Simulation summary

With PBE+D3(BJ), we obtain for WSSe (P-6m2) (P-6m2-ordered, unlike-pair fraction 5%) a V/N of 18.6 Å³ per atom.